Computed values

We ran r²SCAN+rVV10 on CuPtBa4 in P2/m and found that its ΔE_f is -0.3 eV/atom.